DFT results

r²SCAN+U run on TiSnNbO6 in P-31c, #163 finished: interband imaginary permittivity ε″ at 0.5 eV = 7.6, interband imaginary permittivity ε″ at 0.75 eV = 9.0, interband imaginary permittivity ε″ at 1 eV = 9.0, interband imaginary permittivity ε″ at 1.25 eV = 4.5, interband imaginary permittivity ε″ at 1.5 eV = 1.2, interband imaginary permittivity ε″ at 2 eV = 1.3
DFT (r2SCAN) run on Ba5MgAg4 in P4/mmm, #123 finished: interband imaginary permittivity ε″ at 0.5 eV = 26, interband imaginary permittivity ε″ at 0.75 eV = 8.3, interband imaginary permittivity ε″ at 1 eV = 6.5, interband imaginary permittivity ε″ at 1.25 eV = 6.6, interband imaginary permittivity ε″ at 1.5 eV = 6.1, interband imaginary permittivity ε″ at 2 eV = 6.5
r²SCAN+rVV10 run on Hg4I in C2/m finished: interband imaginary permittivity ε″ at 3 eV = 18, interband imaginary permittivity ε″ at 5 eV = 4.5
DFT (r2SCAN) run on YScCuAl in F-43m finished: interband imaginary permittivity ε″ at 3 eV = 11, interband imaginary permittivity ε″ at 5 eV = 6.4